O_N at the 180° (21-30) domain wall in wurtzite AlN, an IDB* with a kink every 2½ cells, whose step moves those kinks, at -2% biaxial strain across the polar axis, charge +1, one defect per 81 Å² of wall; PBEsol on r2SCAN+rVV10 geometries (remark: not checked against measurements; uncorrected for its images' field, which can attract the wall); energy barrier for the DW to step through the point defect, easy direction of motion: 0.996 eV; domain-wall step barrier through the defect, harder direction: 1.000 eV; overall energy barrier for the domain wall to pass the defect, easier direction: 1.317 eV; overall barrier to wall passage through the defect, higher-barrier direction: 1.361 eV
V_O point defect at the 180° DW on (110) in o-Hf0.5Zr0.5O2 (Pca2_1), with the tetragonal pattern reversed and the polar layers in register, cations ordered in planes that alternate along c, charge 0, defect at (0.25, 0.75, 0.25) of the non-polar parent's cell, 3-fold O site, one defect per 74 Å² of wall, wall moving with oxygen crossing the cation plane; HSE06 on r2SCAN+rVV10 geometries (remark: not checked against measurements; depends on the cell's width); energy barrier for the DW to step through the point defect, easy direction of motion: 0.254 eV; domain-wall step barrier through the defect, harder direction: 0.518 eV; overall energy barrier for the domain wall to pass the defect, easier direction: 0.602 eV; overall barrier to wall passage through the defect, higher-barrier direction: 0.619 eV; intrinsic domain-wall motion barrier (no defect) for the same wall area: 0.283 eV